Cu4Ir3Pt (P4/mmm, no. 123) by PBEsol => elastic constant C33 262.8 GPa, elastic constant C44 111.3 GPa, Poisson's ratio (Hill average) 0.359, longitudinal speed of sound in a polycrystal 4.663 km/s, transverse speed of sound in a polycrystal 2.185 km/s, elastic Debye temperature 311.6 K
beta-gallium nitride, (001) in-plane biaxial strain of -2.4%, no out-of-plane cell relaxation by r2SCAN => mean distance to the nearest neighbour 1.920 Å, shortest distance from Ga to its first shell of neighbours 1.920 Å, longest distance from Ga to its first shell of neighbours 1.920 Å
antifluorite lithium oxide, under biaxial strain of -1.5% in the (110) plane by PBEsol => density 2.107 g/cm³, mean distance to the nearest neighbour 1.957 Å, shortest distance from O to its first shell of neighbours 1.957 Å, longest distance from O to its first shell of neighbours 1.984 Å, strain normal to the (110) plane 0.684 %; vs experiment: unstrained Li2O (Fm-3m): density 2010 kg/m³, or 2.01 g/cm³ (298 K, theoretical density)
AsAuCa2 (R3m, no. 160) by MACE-MPA-0 (machine-learned potential) (remark: without LO-TO splitting) => top optical phonon 212 cm-1
PdNb2Se6 (C2/m) by HSE06 => calculated band gap 0.00 eV
Al3As4B3Sb2 (P3m1, no. 156), under biaxial strain of -1.5% in the (0001) plane by SG4 => volume 19.1 Å³/atom
ClCu2HO (P4mm, no. 99) by SCAN => calculated band gap 0.42 eV
Zr4O (Pm-3m) by TM => volume 18.7 Å³/atom
magnesium nitride chloride (Mg2NCl) (R-3m, no. 166) by r2SCAN => volume 13.9 Å³/atom
Ag3AuTeSe (R3), +0.8% biaxial strain in the (0001) plane by HSE06 => calculated band gap 1.05 eV
Al2AuZn3 (R-3m, no. 166), using the Mg2AuZn3 cell parameters by LAK => density of states within about 0.2 eV of the Fermi level 0.331 states/eV per atom
Cl5CoFSn (P1, no. 1), under 0.5 GPa pressure by HSE06 => net moment 0.38 μB/atom
Al3Ru4Ta (Pmmm, no. 47) by SevenNet-0 (machine-learned potential) => bulk modulus 208 GPa
AlInV2O8 (C2/m) by PET-OMAD-S (machine-learned potential) => transverse speed of sound in a polycrystal 3.493 km/s, elastic Debye temperature 503.2 K
CsCl-type CoTi by r2SCAN (remark: without LO-TO splitting) => top optical phonon 243 cm-1
PtPdCo2Ni2 (Imm2) by r2SCAN+rVV10 => volume 12.1 Å³/atom
CdHgS2 (P3m1), 2 + 2 superlattice by r2SCAN => mean lattice thermal conductivity at 300 K 1.563 W/(m K), lattice thermal conductivity across the c axis at 300 K 1.844 W/(m K), mean lattice thermal conductivity at 300 K with a single isotope of each element 1.585 W/(m K)
HfPt2Zr3 (P4mm, no. 99) by PBEsol => density of states within about 0.2 eV of the Fermi level 0.509 states/eV per atom, shear modulus (Hill average) 61.67 GPa, Young's modulus (Hill average) 163.2 GPa, elastic constant C11 244.2 GPa, elastic constant C12 121.4 GPa, elastic constant C13 123.0 GPa
S2Sn2SrTe (C2, no. 5) by AM05 => volume 27.8 Å³/atom
ScNbP2 (R3m) by HSE06 => density of states within about 0.2 eV of the Fermi level 0.058 states/eV per atom
CrAs2 (P-6m2) by HSE06 => lowest optical phonon at the zone centre (negative if imaginary) 178.5 cm⁻¹
FeS2Tl (C2/m, no. 12) by AM05 (remark: not the ground state; doubtful: it includes the strain energy of another functional's geometry) => energy of formation -0.35 eV/atom
Hf2S3Se2TeTi (Cm, no. 8) by r2SCAN+SOC (remark: doubtful: it includes the strain energy of another functional's geometry) => energy of mixing from Hf3S3Se2Te and Ti3S3Se2Te in the Cm structure 25.92 meV/atom
AuGa2La3 (P4/mmm, no. 123) by PBEsol => density of states within about 0.4 eV of the Fermi level 0.808 states/eV per atom